Calculated properties

| crystal | space group | functional | formation energy per atom [eV per atom] |
|---|---|---|---|
| tetragonal Sn₄ZnAg₃Ba₂ | P4̄m2 | r²SCAN | -0.4 |